Task: estimate the transition-state theory on RPBE with r2SCAN+rVV10's prefactor result for an isolated gold adatom at an A step on Au(111) (remark: the same calculation in r2SCAN+rVV10 missed its lab check on barriers).
Answer: rate per path of hopping along the step's foot (25 °C) 260000 s⁻¹, rate per path of hopping along the step's foot (100 °C) 6.7e+06 s⁻¹, rate per path of hopping along the step's foot (250 °C) 2.7e+08 s⁻¹ and rate per path of hopping along the step's foot (400 °C) 2.1e+09 s⁻¹

Q: What does DFT (r2SCAN) give for an O atom (bonded to 1 In and 2 Ga; 3.71 Å from the defect) at interstitial H (charge +1; as a hydroxyl; nearest metals Ga at 2.4 Å, Ga at 2.5 Å, Ga at 2.8 Å, Ga at 2.8 Å and In at 3.2 Å) in amorphous oxide with a metal composition of In:Ga:Zn = 2:3:1 (remark: such values missed their lab check; a learned potential made the glass)?
A: The quadrupole coupling C_Q of ¹⁷O is 5.27 MHz and the field-gradient asymmetry η is 0.45.

Task: estimate the hybrid DFT (HSE06) result for a C interstitial defect (Cᵢ) in aluminum nitride (spin state with total moment 1 μB for defect charge -1 and 0 μB for defect charge -2, metastable form of the defect at charge -1).
Answer: transition level above valence band (-1/-2) 4.29 eV and transition level below conduction band (-1/-2) 1.30 eV

Q: What does DFT (PBEsol) give for polar orthorhombic (Pca21) Hf0.5Zr0.5O2 with La on 6.25% of the cation sites and compensating vacancies on 1.56% of the O sites ((111) film at -2% biaxial strain, one quasi-random Hf15Zr15La2O63 cell, single domain, axis 1 the long one and 3 along the polarization as counted from fluorite) (remark: not checked against measurements)?
A: The piezoelectric constant e33 is -1.65 C/m², the piezoelectric constant e31 is -1.00 C/m², the piezoelectric constant e32 is -1.73 C/m², the piezoelectric constant e15 is -0.10 C/m² and the piezoelectric constant e24 is 0.72 C/m².